DFT results

## LaYSi2O7 (space group C2)
PET-MAD, Reuss's bound at 300 K (on a structure that the potential relaxed and DFT didn't) results
bulk modulus in the Reuss approximation at 300 K computed with a machine-learned force field: 118 GPa

## tetragonal V8O (space group P42/mnm)
a learned potential, Reuss's bound at 300 K, on a structure that the potential relaxed and DFT didn't results
bulk modulus in the Reuss approximation at 300 K computed with a machine-learned force field: 181.5 GPa

## rhombohedral NaIn5Se5S3 (space group R3m)
a learned potential, Reuss's bound at 300 K, on a structure that the potential relaxed and DFT didn't results
bulk modulus in the Reuss approximation at 300 K computed with a machine-learned force field: 58 GPa

## tetragonal Li2Ti3Ag5 (space group P4/nmm)
PET-MAD, Reuss's bound at 300 K (on a structure that the potential relaxed and DFT didn't) results
bulk modulus in the Reuss approximation at 300 K computed with a machine-learned force field: 67 GPa

## tetragonal SmNbO4 (space group I41/amd)
a learned potential, Reuss's bound at 300 K, on a structure that the potential relaxed and DFT didn't results
bulk modulus in the Reuss approximation at 300 K computed with a machine-learned force field: 127.4 GPa

## tetragonal LiSiBO4 (space group I-4)
PET-MAD, Reuss's bound at 300 K, on a structure that the potential relaxed and DFT didn't results
bulk modulus in the Reuss approximation at 300 K computed with a machine-learned force field: 88.6 GPa